First-principles data

| crystal | symmetry | system | method | remark | result |
|---|---|---|---|---|---|
| bixbyite indium(III) oxide | - | Cu(In), charge -1, spin 1/2, on the In site with 6 O at a mean 2.19 Å, about C2 symmetry, nucleus: In with 6 O at 2.13 to 2.23 Å, 3.72 Å from the atom with the most spin, mean of 2 alike | PBEsol on HSE06 geometries | - | indium-115 quadrupole coupling constant eQV_zz/h 112 MHz; ∫(ρ↑ − ρ↓) dV over the atom's Voronoi cell 0.001 electrons |
| monoclinic IGZO (InGaZnO4) | P2/m | Fe(Ga), Ga and Zn ordered in rows, charge +1, spin 2, about Cs symmetry, nucleus: In with 6 O at 2.13 to 2.33 Å, 3.66 Å from the atom with the most spin, mean of 2 alike | DD-PBE0 on HSE06 geometries | the sign means little, as η is near 1 | indium-115 quadrupole coupling constant eQV_zz/h 191 MHz |